Task: estimate the r2SCAN+SOC result for the (0001) hexagonal VIr3 surface (P63/mmc) (d_slab = 8.6 Å).
Answer: surface energy σ 2.79 J/m2

Q: What does HSE06 hybrid DFT give for the (100) tetragonal BaIn2Te4 surface (I422) (d_slab = 12.7 Å)?
A: The surface energy σ is 0.16 J/m2.

Task: estimate the HISS result for the (11-20) surface of CaMg5As4 (P-3m1) (6.4 Å film) (remark: doubtful: it includes the strain energy of another functional's geometry).
Answer: surface energy σ 0.91 J/m2

Q: What does HISS give for the (11-20) trigonal Hf3ZrBi2As2 surface (P3m1) (d_slab = 9.8 Å) (remark: doubtful: it includes the strain energy of another functional's geometry)?
A: The surface energy σ is 1.42 J/m2.

Q: What does PET-OMAD-S (machine-learned potential) give for the (100) orthorhombic LaGa2Al4 surface (Cmmm) (d_slab = 6.3 Å)?
A: The surface energy σ is 0.79 J/m2.

Task: estimate the r2SCAN+SOC result for the (11-20) trigonal Ta2NbCN2 surface (P3m1) (d_slab = 5.9 Å) (remark: doubtful: it includes the strain energy of another functional's geometry).
Answer: surface energy σ 3.06 J/m2

Task: estimate the MS-PBEl result for the (001) surface of Ba3Ag4Sn2 (C2/m) (9.3 Å film) (remark: doubtful: it includes the strain energy of another functional's geometry).
Answer: surface energy σ 0.42 J/m2

Q: What does DFT (PBEsol) give for the (010) monoclinic Pb3S2Se surface (C2/c) (d_slab = 12.7 Å)?
A: The surface energy σ is 0.38 J/m2.

Task: estimate the MACE-MPA-0 (machine-learned potential) result for the (010) monoclinic YHOSe surface (P21/m) (d_slab = 17.8 Å).
Answer: surface energy σ 0.61 J/m2

Task: estimate the MS0 result for the (11-20) trigonal SrAg2SeTe surface (P3m1) (d_slab = 6.8 Å) (remark: doubtful: it includes the strain energy of another functional's geometry).
Answer: surface energy σ 0.38 J/m2

Task: estimate the BEEF-vdW result for the (001) cubic TaSi surface (P213) (d_slab = 7.5 Å).
Answer: surface energy σ 2.37 J/m2

Task: estimate the DFT (PBEsol) result for the (001) orthorhombic Zr3Sn surface (Cmcm) (d_slab = 10.3 Å).
Answer: surface energy σ 1.61 J/m2

Q: What does DFT (PBEsol) give for the (100) tetragonal Sc4ZrN4 surface (I4/m) (d_slab = 10.7 Å)?
A: The surface energy σ is 2.04 J/m2.

Q: What does HSE06 hybrid DFT give for the (11-20) hexagonal BaCdOS surface (P63mc) (d_slab = 10.4 Å)?
A: The surface energy σ is 0.52 J/m2.

Q: What does DFT-LDA give for the (110) surface of Al2SiSe (I-42d) (8.0 Å film) (remark: doubtful: it includes the strain energy of another functional's geometry)?
A: The surface energy σ is 0.82 J/m2.

Q: What does HSE12 give for the (100) monoclinic CsCaMnCl6 surface (C2) (d_slab = 6.9 Å) (remark: doubtful: it includes the strain energy of another functional's geometry)?
A: The surface energy σ is 0.13 J/m2.

Task: estimate the HSE06 hybrid DFT result for the (10-10) trigonal Ba2MgF6 surface (P-3m1) (d_slab = 5.0 Å).
Answer: surface energy σ 0.65 J/m2

Q: What does vdW-DF-C09 give for the (010) orthorhombic CuZn3Ga surface (Cmcm) (d_slab = 11.5 Å) (remark: doubtful: it includes the strain energy of another functional's geometry)?
A: The surface energy σ is 1.60 J/m2.

Q: What does r2SCAN+rVV10 give for the (001) surface of tetragonal YC2 (I4/mmm) (15.4 Å film)?
A: The surface energy σ is 1.35 J/m2.

Task: estimate the r2SCAN meta-GGA result for the (10-10) hexagonal SrAl surface (P63/mmc) (d_slab = 11.6 Å).
Answer: surface energy σ 0.83 J/m2

Q: What does r2SCAN meta-GGA give for the (100) monoclinic AlB5N6 surface (C2) (d_slab = 11.9 Å) (remark: doubtful: the cell isn't fully relaxed)?
A: The surface energy σ is 2.28 J/m2.

Q: What does rigid-ion Morse (force field) give for the (100) GdAlO3 perovskite surface (Pnma) (d_slab = 8.0 Å)?
A: The surface energy σ is 1.64 J/m2.

Task: estimate the r2SCAN+rVV10 result for the (001) monoclinic Ti2NiAs surface (P21/m) (d_slab = 13.1 Å).
Answer: surface energy σ 2.24 J/m2

Task: estimate the EAM (force field) result for the (101) C16 Al2Cu surface (d_slab = 9.4 Å).
Answer: surface energy σ 1.22 J/m2